DFT results

TiGe₂O₆ in C2, #5 | PBEsol (remark: doubtful: the cell and its end members may not have kept one structure) | ΔH_mix relative to TiO₂ (P3221) and GeO₂ (P3221): -1.556 meV/atom